Calculated properties

| Crystal | Symmetry | Method | Result |
|---|---|---|---|
| Cu₃ScSe₃ | No. 148 | HSE06 | net spin moment 0.00 μB/atom |
| Ba2CaI6 | Immm | r2SCAN+rVV10 | ΔH_f -1.92 eV atom⁻¹ |
| CaIrAl | Cmcm | r²SCAN | atomic volume 19.9 A^3/atom |
| DyTaOs2 | Fm-3m | r²SCAN | density 17.29 g/cm³; formation energy ΔE_cp relative to the most competing phases 104 meV per atom; DOS at the Fermi level 0.12 per eV per atom |